Computed values

compound  symmetry  method  result  experiment
MnGe  P213  r²SCAN  density 7.40 g/cm³; energy above competing phases 88 meV/atom; cohesive energy 3.62 eV/atom; states at Fermi level 0.41 per eV per atom  -
NaMnPt2O6  Cmmm  r²SCAN  density 8.34 g/cm³; cohesive energy 4.39 eV/atom; states at Fermi level 0.16 per eV per atom  -
Zr3Ti2PtSn3  P6_3/mcm  r²SCAN  density 8.26 g/cm³; cohesive energy 5.29 eV/atom; states at Fermi level 0.648 per eV per atom  -
YNiAs  P6_3/mmc  r²SCAN  density 6.79 g/cm³; energy above competing phases 39 meV/atom; cohesive energy 5.05 eV/atom; states at Fermi level 0.39 per eV per atom  -
LaTiO2N  Pnma  GGA-PBE  density 6.24 g/cm³; energy above competing phases 82 meV/atom; cohesive energy 6.86 eV/atom  -
CsLiIn  I-42m  r²SCAN  density 3.80 g/cm³; energy above competing phases 105 meV/atom; cohesive energy 1.71 eV/atom  -
CaSe·2H2O  P4mm  r2SCAN+rVV10  density 2.93 g/cm³; energy above competing phases 40 meV/atom; cohesive energy 3.84 eV/atom  -
BiIrS  P213  r²SCAN  density 12.16 g/cm³; energy above competing phases -31 meV/atom; cohesive energy 4.46 eV/atom  density 12.41 g/cm³ (pyrite type, 298 K, ordered, X-ray density)
LiCuMnF6  P4_2nm  r²SCAN  density 3.91 g/cm³; energy above competing phases 19 meV/atom; cohesive energy 4.13 eV/atom  -
RbNaHfF6  P4/nmm  GGA-PBEsol  density 4.12 g/cm³  -
TiVO3  R3c  PBE+U  density 4.56 g/cm³  -
CuAl2-type Zr2Ni  -  r2SCAN+rVV10  density 7.36 g/cm³; energy above competing phases -4 meV/atom; cohesive energy 5.93 eV/atom; states at Fermi level 0.94 per eV per atom  density 7.234 g/cm³ (single crystal, 293 K)